Task: estimate the DFT (r2SCAN) result for HgSeTe3Zn3 in R3m, #160 (at 1 GPa).
Answer: lowest ω_opt(Γ) (< 0 if imaginary) 19.94 1/cm

Task: estimate the DFT (PBEsol) result for CdHgMg4S6 in P3m1.
Answer: Debye characteristic temperature from elastic data 256.7 K

Task: estimate the PET-OMat-S (machine-learned potential) result for CaSbZr in P4/nmm, #129.
Answer: lowest ω_opt(Γ) (< 0 if imaginary) 89.45 1/cm

Task: estimate the r²SCAN+rVV10 result for Se5Sn3Te in R3, #146 (-0.75% biaxial strain in the (0001) plane).
Answer: elastic strain energy 1.179 meV/atom and average in-plane stress (tensile positive) -0.934 GPa

Task: estimate the DFT (r2SCAN) result for LaNbS4 in C2/c.
Answer: V/N 23.6 Å³ per atom

Q: What does rev-vdW-DF2 give for Mo3As2P in P-62c?
A: The theoretical bandgap is 0.00 eV.

Q: What does DFT (r2SCAN) give for Sr2CaMgZn2N4 in Amm2 (remark: doubtful: the cell and its end members may not have kept one structure)?
A: The energy of mixing ΔE_mix (reference states: SrCaZnN2 and SrMgZnN2, both in space group I4mm) is 4.660 meV/atom.

Q: What does DFT (PBEsol) give for AsGa4N2P in R3m, #160 (on the lattice of Al4N2PAs)?
A: The lowest ω_opt(Γ) (< 0 if imaginary) is 49.96 1/cm.